Simulation summary

α-SnO in P4/nmm, S on O's site by r2SCAN+rVV10 -> nearest-neighbor S-Sn distance (charge state 0) 2.48 angstrom, displacement of S from the lattice site in charge state 0 0.44 angstrom